First-principles data

Q: What does HSE06 give for orthorhombic Sc₂Ti₂SiGe (#74)?
A: The volume is 18.2 Å³ per atom.

Task: estimate the SCAN result for ScTi2Ga4 (I4/mmm) (remark: doubtful: it includes the strain energy of another functional's geometry).
Answer: formation energy -0.63 eV per atom

Task: estimate the r²SCAN result for rhombohedral In₅PAsSb₃ (#160) (remark: without LO-TO splitting).
Answer: highest zone-center phonon frequency 300 cm⁻¹

Task: estimate the PBEsol+D3 result for Mg2AgZn2Hg (C2/m).
Answer: calculated band gap 0.00 eV

Q: What does r²SCAN+D3(BJ) give for rhombohedral Lu₅N₄ (#166) (cell parameters taken from Sc₅N₄)?
A: The lowest optical phonon at the zone centre (negative if imaginary) is 62.01 cm⁻¹.

Task: estimate the GGA-PBEsol result for monoclinic Tl₂In₃Br₃I₂ (#12).
Answer: mean electron effective mass 0.24 electron masses

Task: estimate the AM05 result for TiCuAl (Immm).
Answer: density of states within about 0.2 eV of the Fermi level 0.930 states/eV per atom

Q: What does GGA-PBEsol give for tetragonal LaCu₂Ga₂ (#139)?
A: The formation energy is -0.45 eV per atom.

Task: estimate the SCAN+rVV10 result for tetragonal ZnCo₃Al₂ (#123).
Answer: density of states within about 0.2 eV of the Fermi level 0.301 states/eV per atom

Q: What does LDA give for cubic Sr₂TiPbO₆ (#225)?
A: The calculated smallest direct gap is 2.006 eV.

Task: estimate the PET-OMAD-S (machine-learned potential) result for hexagonal WPtCu (#187).
Answer: formation energy -0.04 eV per atom

Task: estimate the r²SCAN result for tetragonal CrFe₂Si (#139) (remark: doubtful).
Answer: largest spin moment on one atom 2.038 μB

Task: estimate the r²SCAN+rVV10 result for MgCu4Sn (F-43m) (+2% biaxial strain in the (001) plane, other dimensions held).
Answer: density of states within about 0.2 eV of the Fermi level 0.147 states/eV per atom, energy relative to the unstrained cell 9.250 meV/atom and mean in-plane stress, positive in tension 4.990 GPa

Task: estimate the AM05 result for Sr2AuNi2 (Immm).
Answer: formation energy -0.18 eV per atom

Q: What does GGA-PBEsol give for Hf3Al2B4 (R32) (+1.6% uniaxial strain along [1-100])?
A: The density of states within about 0.2 eV of the Fermi level is 0.125 states/eV per atom, the energy relative to the unstrained cell is 2.764 meV/atom and the uniaxial stress, positive in tension is 4.510 GPa.

Task: estimate the MN12-SX result for tetragonal LiSr₂NSe (#123) (cell parameters taken from LiSr₂NTe).
Answer: calculated smallest direct gap 1.254 eV